First-principles data

formula, space group, system, functional, remark, result
Cs4MnNi3F12, #166, -, DFT (PBE), doubtful, harmonic mean of the directional hole effective masses 4.042 m_e
ordered Hf0.75Zr0.25O2, #38, -, DFT (LDA), doubtful, harmonic mean of the directional hole effective masses 1.152 m_e
Ge2Bi2Te5, #160, "(0001) biaxial strain, ε = +0.75%", rev-vdW-DF2, doubtful: the gap is so narrow that the bands may be inverted, harmonic mean of the directional hole effective masses 0.371 m_e
ordered Na0.5Li0.5TaO3, #155, uniaxial [1-100] strain of +4.5%, DFT (r2SCAN), -, harmonic mean of the directional hole effective masses 3.261 m_e; ΔE vs. the undeformed cell 16.12 meV/atom; axial stress under uniaxial loading (tensile positive) 9.925 GPa
ordered In1.5Ga0.5O3, #146, "(11-20) biaxial strain, ε = +2.4%", DFT (PBEsol), doubtful, harmonic mean of the directional hole effective masses 2.364 m_e
ordered Cd0.25Mg0.75O, #8, -, PW91, doubtful, harmonic mean of the directional hole effective masses 2.342 m_e
YAuS2O8, Amm2, -, DFT (LDA), doubtful, harmonic mean of the directional hole effective masses 1.246 m_e
rhombohedral BaTiO3, R3m, -, DFT (PBEsol), doubtful, harmonic mean of the directional hole effective masses 1.156 m_e
RbKSe3, #36, using the RbKS3 cell parameters, DFT (PBEsol), -, harmonic mean of the directional hole effective masses 0.881 m_e
ordered Ba0.5Sr0.5HfO3, #123, -, mBJ, doubtful, harmonic mean of the directional hole effective masses 1.496 m_e
TaNb3N4, Pmm2, -, DFT (PBEsol), -, harmonic mean of the directional hole effective masses 0.858 m_e
HfSnSi2O8, #119, -, DFT (PBE), -, harmonic mean of the directional hole effective masses 2.350 m_e; GH 94.19 GPa; E_VRH 243.9 GPa; C11 362.4 GPa; C12 52.81 GPa